Simulation summary

One NO molecule in As2Se3 in non-crystalline form (TS geometry at one supercell's bottleneck, centred 1.89 Å from the nearest atom of the empty host, with a closest N–As contact of 2.17 Å) was studied in r²SCAN+rVV10 (remark: a learned potential made the glass; the search can miss sites where the gas takes an electron or reacts; what the saddle joins is unconfirmed; the gas is partly an ion, which semilocal DFT favours), where its rigid-host harmonic ω_max of the guest equals 1570 cm^-1, its 2nd highest harmonic frequency of the guest (host atoms fixed) equals 430 cm^-1, its ω_harm of the guest (3rd highest mode, fixed host) equals 210 cm^-1, its 4th highest harmonic eigenfrequency of the guest with the glass immobilised equals 140 cm^-1 and its 5th highest harmonic eigenfrequency of the guest with the glass immobilised equals 110 cm^-1.

One H2O molecule in TiSi2O6 in non-crystalline form (at one cell's bottleneck, in a ring of 3 Ti, 6 Si and 9 O atoms, centred 2.05 Å from the nearest atom of the undisturbed glass, closest contact H to O 1.85 Å, at the transition state) was studied in r²SCAN+rVV10 (remark: a learned potential made the glass; bonds of the glass change; a lower path may be missing), where its rigid-host harmonic ω_max of the guest equals 3830 cm^-1, its 2nd highest harmonic frequency of the guest (host atoms fixed) equals 3710 cm^-1, its ω_harm of the guest (3rd highest mode, fixed host) equals 1600 cm^-1, its 4th highest harmonic eigenfrequency of the guest with the glass immobilised equals 470 cm^-1, its 5th highest harmonic eigenfrequency of the guest with the glass immobilised equals 390 cm^-1 and its 6th highest harmonic eigenfrequency of the guest with the glass immobilised equals 390 cm^-1.

One N2 molecule in CaMgSi2O6 in non-crystalline form (static, min.-energy site, 1 cell, d(center–nearest atom) = 2.09 Å in pristine glass, min. contact d(N···O) = 2.60 Å) was studied in r²SCAN+rVV10 (remark: a learned potential made the glass; bonds of the glass change), where its rigid-host harmonic ω_max of the guest equals 2460 cm^-1, its 2nd highest harmonic frequency of the guest (host atoms fixed) equals 260 cm^-1, its ω_harm of the guest (3rd highest mode, fixed host) equals 240 cm^-1, its 4th highest harmonic eigenfrequency of the guest with the glass immobilised equals 200 cm^-1, its 5th highest harmonic eigenfrequency of the guest with the glass immobilised equals 140 cm^-1 and its 6th highest harmonic eigenfrequency of the guest with the glass immobilised equals 90 cm^-1.

One He atom in MgAl2O4 in non-crystalline form (at one cell's bottleneck, in a ring of 2 Al, 2 Mg and 4 O atoms, centred 1.87 Å from the nearest atom of the undisturbed glass, closest contact He to Al 2.05 Å, at the transition state) was studied in r²SCAN+rVV10 (remark: a learned potential made the glass), where its rigid-host harmonic ω_max of the guest equals 760 cm^-1 and its 2nd highest harmonic frequency of the guest (host atoms fixed) equals 580 cm^-1.